When wurtzite Al0.83Sc0.17N with Lu on 2.08% of the cation sites (stress-free, one quasi-random Al39Sc8LuN48 cell) is calculated with PBEsol, the static permittivity perpendicular to c (at fixed strain) is 9.25 and the static permittivity along c (at fixed strain) is 11.71.
When wz-GaN:Mg,Si with 25% Mg and 25% Si as percentages of all cation sites (unstressed, disorder represented by a single Ga24Mg12Si12N48 quasirandom cell) is calculated with LDA (remark: not checked against measurements), the static permittivity perpendicular to c (at fixed strain) is 9.60 and the static permittivity along c (at fixed strain) is 10.48.
We ran LDA on wurtzite ZnO alloyed with Mg at 66.7% of the cation sites ((0001) film, biaxial strain ε = -2%, one quasi-random cation arrangement in a Mg32Zn16O48 cell) (remark: not checked against measurements) and found that its static permittivity perpendicular to c (at fixed strain) is 6.24 and its static permittivity along c (at fixed strain) is 7.01.
We ran HSE06 on wurtzite Al0.83Sc0.17N alloyed with In at 2.08% of the cation sites (unstressed, disorder represented by a single Al39Sc8InN48 quasirandom cell) and found that its static permittivity perpendicular to c (at fixed strain) is 8.58 and its static permittivity along c (at fixed strain) is 10.77.